First-principles data

* Y$_3$GeS$_2$ (P$\bar{3}$m1): r2SCAN+D3(BJ)-ATM+SOC density of electronic states g(E) within roughly 0.2 eV on either side of the Fermi level 0.288 states/eV per atom
* Al4PAs3 (Amm2), at 6 GPa: PBEsol average volume per atom 21 Å³/atom
* Nb$_3$FeRh$_2$ (P4/mmm): HSE06 (remark: doubtful) average volume per atom 15 Å³/atom
* HfNb$_2$Pt (P4$_2$/mmc): r²SCAN average volume per atom 18 Å³/atom
* Ba$_5$Bi$_2$OS (P4/mmm): AK13 hole effective mass (harmonic mean over directions) 0.386 m₀
* Y$_2$AsSe (Pmmn), fixed La$_2$AsSe cell: HSE06 calculated energy gap 0.0 eV
* CaMg$_2$PAs (Cm): PET-MAD-S 1.6 (machine-learned potential) average volume per atom 22 Å³/atom
* Ba$_2$TiSnO$_6$ (Fm$\bar{3}$m): PBEsol formation energy from the elements -2.8 eV atom⁻¹
* MgLaCu$_2$ (Fm$\bar{3}$m), ε$_{biax}$ = +1.2% in the (111) plane: optB88-vdW (remark: without LO-TO splitting) maximum zone-center phonon frequency (no LO-TO splitting) 229 cm^-1
* AgCuAl$_4$ (P3m1): HSE03 calculated energy gap 0.0 eV
* Ca$_2$PdO$_4$ (Cmmm): PBEsol average volume per atom 14 Å³/atom
* W$_2$Si (P$\bar{3}$m1), fixed W$_2$Al cell: LDA calculated energy gap 0.0 eV